Task: estimate the GGA-PBEsol result for In2 Pb1 in Fm$\bar{3}$m.
Answer: mass density 7.613 g cm⁻³, ⟨d$_{NN}$⟩ 3.139 Å, cell parameter a 7.250 Å and In-site bond length averaged over the 4 nearest neighbours 3.139 Å

Task: estimate the GGA-PBE result for Ga2 In1 N4 Y1 in Pmm2.
Answer: mass density 6.954 g cm⁻³, ⟨d$_{NN}$⟩ 2.185 Å, cell parameter a 3.187 Å, b-axis length 4.704 Å, lattice constant c 6.358 Å and Ga-site bond length averaged over the 6 nearest neighbours 2.221 Å

Q: What does GGA-PBE give for In3 N1 P2 in Immm?
A: The mass density is 6.298 g cm⁻³, the ⟨d$_{NN}$⟩ is 2.531 Å, the cell parameter a is 3.600 Å, the b-axis length is 5.340 Å, the lattice constant c is 11.53 Å and the P-site bond length averaged over the 6 nearest neighbours is 2.739 Å.

Task: estimate the GGA-PBEsol result for ordered AlP$_{0.5}$As$_{0.5}$ in P$\bar{4}$m2.
Answer: mass density 3.070 g cm⁻³, ⟨d$_{NN}$⟩ 2.405 Å, cell parameter a 3.943 Å, lattice constant c 11.12 Å and Al-site bond length averaged over the 4 nearest neighbours 2.413 Å